Calculated properties

We ran r2SCAN+rVV10 on La₄BiSb₂Se in P2/m and found that its incompressibility is 60 GPa.
When Tl₂MoSCl₅ in I4mm is calculated with r2SCAN+U+rVV10, the magnetic moment per atom is 0.0 μB per atom.
When LaTa₄N₆ in Cmcm is calculated with DFT (r2SCAN), the ρλ along the worst axis is 125 ×10⁻¹⁶ Ω m².
When SrAu2Si2 in I4/mmm is calculated with DFT (r2SCAN), the hyperbolic window width is 0.00 eV and the average imaginary part of the interband relative permittivity (800–2500 nm) is 23.
When HfTi₂Fe₉ in R3̄m is calculated with DFT (r2SCAN), the second-order elastic constant C11 is 292 GPa, the second-order elastic constant C12 is 97.5 GPa, the second-order elastic constant C13 is 83.9 GPa, the second-order elastic constant C33 is 309 GPa, the second-order elastic constant C44 is 83.1 GPa and the second-order elastic constant C14 is 11.3 GPa.
We ran DFT (r2SCAN) on CaScPt₂Zn₂ in P3̄m1 and found that its optical absorption per unit volume of a small spherical particle in water between 400 and 700 nm is 19 μm²/μm³ and its optical absorption per unit volume of a small spherical particle in water between 700 and 1350 nm is 6.8 μm²/μm³.
We ran DFT (r2SCAN) on LaIr₂Zn₉ in I4₁/amd and found that its intraband plasma frequency is 3.34 eV, its rms electron group velocity at EF is 4.08 ×10⁵ m/s, its ρλ is 19.3 ×10⁻¹⁶ Ω m², its minimum plasma frequency is 3.25 eV, its largest principal value of ωp is 3.38 eV and its ρλ along the most favorable axis is 18.7 ×10⁻¹⁶ Ω m².
When MgAg2Au8 in C2/m is calculated with DFT (r2SCAN), the Fermi-level density of states g(EF) in the presence of SOC is 0.26 per eV per atom.
We ran hybrid DFT (HSE06) on Fr₂BaNb₂O₇ in C2/m and found that its calculated band-gap energy is 3.5 eV.
When HfRhGa₄ in Cmcm is calculated with DFT (r2SCAN), the Ga 4p orbital occupancy per atom is 2.1 and the DOS-weighted average of E − EF over occupied Ga 4p states is -4.13 eV.
When MnFe₂Sb₂(PO₄)₆ in R3̄ is calculated with r2SCAN+U, the calculated minimum vertical gap between the valence and conduction bands is 2.94 eV and the calculated energy gap including spin-orbit interaction is 2.88 eV.
When CsTl₂VCl₆ in R3̄ is calculated with hybrid DFT (HSE06), the calculated band-gap energy is 2.9 eV.
When C12H28Cd3N30O2 in C2 is calculated with r2SCAN+rVV10, the electron effective mass is 2.80 mₑ.
We ran DFT (r2SCAN) on U₂Pd₂In in P4/mbm and found that its mean atoms-in-molecules (AIM) basin volume for U is 22.2 Å³, its mean atoms-in-molecules (AIM) basin volume for Pd is 22.2 Å³ and its mean atoms-in-molecules (AIM) basin volume for In is 25.3 Å³.
When ScWN₃ in R3c is calculated with DFT (r2SCAN), the electron effective mass is 0.67 mₑ.
We ran hybrid DFT (HSE06) on InSbSe in Pm and found that its calculated band-gap energy is 1.4 eV.